ClF₃ adsorbed on hydroxylated monoclinic HfO₂(1̄11) with 2.3 × 10¹⁴ terminal and 2.3 × 10¹⁴ bridging OH per cm² (coverage 0.76 per nm², intact) was studied in r²SCAN+rVV10 (remark: partly dissociated, with a bond stretched by over 18%; at best metastable, as a reacted form is lower in r2SCAN+rVV10), where its shortest adsorbate–surface F–Hf distance equals 2.09 angstrom, its shortest adsorbate–surface Cl–O distance equals 1.85 angstrom and its maximum adsorption-induced Cl–F bond length change equals 0.371 angstrom.